Calculated properties

DFT (LDA) gives In₃AlP₂As₂ (space group Cm) ((100) plane strained biaxially by +3%) (remark: doubtful: the gap is so narrow that the bands may be inverted) a mean electron effective mass of 0.03 m_e.

mBJ gives Cd₃Mg₄O₇ (space group Imm2) (uniaxially strained by +1% along [010]) a mean electron effective mass of 0.40 m_e.

DFT-PBE gives Mg₆ZnS₇ (space group R3̄m) (uniaxially strained by -1.5% along [0001]) a mean electron effective mass of 0.41 m_e.

DFT-PBEsol gives KAuBrI (space group R3m) (external pressure of 1.5 GPa) a mean electron effective mass of 0.21 m_e.

DFT-PBE predicts that Cs₂SnPbCl₆ (space group P4/mmm) (+2% biaxial (001) strain at constant perpendicular cell length) has a mean electron effective mass of 0.25 m_e.

DFT (r2SCAN) gives GeTiO₄ (space group Cmmm) a mean electron effective mass of 0.62 m_e.

GFN1-xTB (tight binding) predicts that Ag₃CuI₄ (space group P4̄3m) ((110) plane strained biaxially by +2.4%) has a mean electron effective mass of 0.32 m_e.

vdW-DF-cx predicts that CaZnSn₂O₆ (space group R3) has a mean electron effective mass of 0.24 m_e.